{"formula": "Lu3Zr", "sg": "Pm-3m", "xc": "r2SCAN", "remark": "without LO-TO splitting", "maximum zone-center phonon frequency (no LO-TO splitting) [1/cm]": 132}
{"formula": "TaTiMoRh", "sg": "P4mm", "xc": "WC", "calculated electronic band gap [eV]": 0.00}